Calculated properties

crystal	space group	method	density of states within about 0.4 eV of the Fermi level [states/eV per atom]
Ti₃Fe₂Pd	No. 123	MS2	0.579